DFT results

compound  case  theory  remark  quadrupole coupling C_Q of ¹⁷O [MHz]
InGaZnO4 with an amorphous structure  O atom (bonded to 1 In and 2 Ga; 2.55 Å from the defect) at an O vacancy holding one H (charge -1; as H on metal; the missing O was bonded to 3 In and 1 Ga; nearest metals In at 1.6 Å, In at 1.8 Å, In at 2.2 Å, Zn at 3.5 Å and Ga at 3.6 Å)  HSE06 on r²SCAN geometries  such values missed their lab check; a learned potential made the glass; metals trap two of the electrons, and in HSE06 such forms are almost never as stable as charge +1; the sign means little, as η is near 1  5.04